Computed values

the Fe₂Ir₃Zn (110) surface (space group P4/mmm) (7.6 Å film) was studied in PBEsol+DMFT, where its maximum PM-phase persistent d-shell moment equals 2.382 Bohr magnetons and its maximum equal-time d-shell moment equals 2.697 Bohr magnetons. the CsBiN (010) surface (space group C2/m) (8.1 Å film) was studied in DFT-HSE06 (remark: doubtful: it includes the strain energy of another functional's geometry), where its surface energy γ equals 0.1 J/m². Within optB88-vdW, Sr₂MgPd₄Sb₃ (space group P4̄m2) is found to have a DOS within ~0.4 eV of EF of 0.444 states/eV per atom. Within optB88-vdW, Hf3TiZr8N4 (space group C2/m) (remark: doubtful: it includes the strain energy of another functional's geometry) is found to have an enthalpy of mixing ΔH_mix from the Immm end members HfZr₂N and TiZr₂N of 7.431 meV/atom. Within DFT-r2SCAN, substitutional Fe on the Mn site (Fe_Mn) in ScHfMn₄ (space group F4̄3m) (1 in 16) (remark: doubtful: it includes the strain energy of another functional's geometry) is found to have a substitutional energy of -1.6 eV. Cu substituting for Au (8-fold site) in Ba3Au8Sn3 (space group C2/m) (12.5% Cu) was studied in rMS-RPBEl, where its DOS within ~0.4 eV of EF equals 0.411 states/eV per atom. Within DFT-PBEsol, the IrCo₂NiGa₄ (112̄0) surface (space group R3̄m) (6.2 Å film) is found to have a work function φ of 4.9 eV. Within DFT-r2SCAN, a neutral Pt antisite on the Ti site (Pt_Ti) in TiCo₂Pt (space group P4₂/mmc) (32-atom cell) (remark: doubtful) is found to have a DOS within ~0.4 eV of EF of 0.545 states/eV per atom, a spin polarisation in the vicinity of the Fermi level of -71.87 %, a net spin magnetisation per cell of 17.89 Bohr magnetons and a largest local spin magnetic moment μ_spin of 1.617 Bohr magnetons. A free-standing 2D crystal of MnSbTe (space group P3m1) (2 layers) was studied in rev-vdW-DF2+SOC, where its DOS within ~0.2 eV of EF equals 0.579 states/eV per atom, its largest local spin magnetic moment μ_spin equals 3.029 Bohr magnetons and its largest single-atom μ_orb (magnitude) equals 0.062 Bohr magnetons. Within HSEsol, Ag2InGa2Sn3 (space group C222) (remark: doubtful: it relaxed to a cell whose proportions differ from the given one's by over 8%) is found to have a DOS within ~0.4 eV of EF of 0.342 states/eV per atom and an enthalpy of mixing ΔH_mix from the C222 end members Ag₂In₃Sn₃ and Ag₂Ga₃Sn₃ of -2.058 meV/atom. La2Ir3Ga (space group R-3m) was studied in DFT-HSE06, where its DOS within ~0.4 eV of EF equals 0.372 states/eV per atom. Ba₄SbSe₂Br (space group I4/mmm) was studied in DFT-PBEsol, where its calculated maximum bandgap in the neighbourhood of the Fermi energy equals 0.402 eV and its calculated energy separation between the highest filled and lowest empty states equals 0.402 eV. Within HSEsol, the Ta₂Mo (100) surface (space group C2/m) (4.0 Å film) (remark: doubtful: it includes the strain energy of another functional's geometry) is found to have a surface energy γ of 3.4 J/m². V substituting for S in GaS (space group R-3m) (7.14% V) was studied in rVV10 (remark: doubtful: the run may have ended in a false, metastable or unconverged electronic or spin state), where its net spin magnetisation per cell equals 1 Bohr magnetons and its largest local spin magnetic moment μ_spin equals 1.302 Bohr magnetons. Substitutional S on the As site (S_As) in chromium diarsenide (space group Pnn2) (1 in 24) was studied in DFT-r2SCAN, where its a-axis lattice constant equals 5.368 Å, its unit cell dimension b equals 6.337 Å, its unit-cell edge length c equals 3.129 Å, its doped-site bond distance d_avg, averaged over the 4 nearest neighbours equals 2.415 Å and its lattice volume change on a per-atom basis equals -0.052 %. Within DFT-PBEsol, the ordered ScIn₀.₈Ga₀.₂ (101) surface (space group P4/mmm) (9.4 Å film) (remark: doubtful) is found to have a DOS within ~0.2 eV of EF of 1.015 states/eV per atom. Within DFT-PBEsol, Pd₅PtSn₈ (space group P2/m) is found to have a DOS within ~0.4 eV of EF of 0.359 states/eV per atom and an enthalpy of mixing ΔH_mix from the R3̄m end members Pt₃Sn₄ and Pd₃Sn₄ of 0.555 meV/atom. Within DFT-r2SCAN, Sr₂Ag₂TeSBr₂ (space group Imma) (remark: doubtful: the cell and its end members may not have kept one structure) is found to have an enthalpy of mixing ΔH_mix from the P4/nmm end members SrAgTeBr and SrAgSBr of 11.04 meV/atom. A neutral vacancy on the O sublattice (V_O) (site 1 of 3) in Sr₃IrO₆ (space group P2₁/c) (40-atom cell) was studied in DFT-HSE06 (remark: not the ground state), where its calculated maximum bandgap in the neighbourhood of the Fermi energy equals 0.502 eV, its calculated energy separation between the highest filled and lowest empty states equals 0.502 eV, its net spin magnetisation per cell equals 10 Bohr magnetons and its largest local spin magnetic moment μ_spin equals 1.451 Bohr magnetons. Within DFT-r2SCAN, a (001) thin film of FeNi₂ (about 9 Å thick, with Mn for the outermost Fe) is found to have a work function φ of 4.5 eV. the PdPt₂NiGe₂ (112̄0) surface (space group P3m1) (4.0 Å film) was studied in DFT-r2SCAN, where its work function φ equals 4.9 eV. Within DFT-PBEsol, the Cr₂AlB₂ MAB phase (100) surface (7.3 Å film) is found to have a ⟨dNN⟩ of 2.001 Å, a film thickness t from the outermost nuclear positions of 5.833 Å and a smallest interatomic separation of 1.722 Å. Within vdW-DF3-opt1, InGa4NAs4 (space group Cm) (remark: doubtful: it includes the strain energy of another functional's geometry) is found to have a heat of formation of -0.2 eV atom⁻¹. A neutral Ni-on-Al antisite (next to 2 Al, 8 Cu and 2 Ti) in TiNiCu4Al2 (space group Pmmm) (32-atom cell, from the pure elements) was studied in r²SCAN+rVV10, where its E_form equals 0.0 eV. Within DFT-r2SCAN, the La₂TaN₃O (100) surface (space group Immm) (4.0 Å film) is found to have an ionization potential of 3.0 eV. the CaPt₂AlSi (100) surface (space group P4/nmm) (8.3 Å film) was studied in N12, where its DOS within ~0.2 eV of EF equals 0.501 states/eV per atom. Within LAK, ordered Al₀.₅Ga₀.₅SI (space group Pc) is found to have an average electron effective mass of 0.52 mₑ. ordered Sr₁.₂₅Ca₀.₇₅Ni (space group P1) was studied in vdW-DF2, where its calculated energy gap equals 0.0 eV. The (11-20) surface of ScAgSn (space group P-6m2) (9.3 Å film) was studied in SevenNet-0 (machine-learned potential), where its surface energy γ equals 0.9 J/m². Within HSEsol, Co₈Pt (space group I4/mmm) (remark: doubtful: the cells may be in different spin or electronic states, so their differences needn't come from the stated change) is found to have a DOS within ~0.4 eV of EF of 0.424 states/eV per atom, a spin polarisation in the vicinity of the Fermi level of -61.29 % and a largest local spin magnetic moment μ_spin of 2.072 Bohr magnetons. Within rVV10, a neutral Pd vacancy in PdAuO2 (space group P63/mmc) (32-atom cell, from the pure elements) is found to have an E_form of 0.9 eV. Within sX-LDA, the (110) surface of K4AgCl5 (space group I4) (13.5 Å film) (remark: doubtful: it includes the strain energy of another functional's geometry) is found to have a surface energy γ of 0.3 J/m².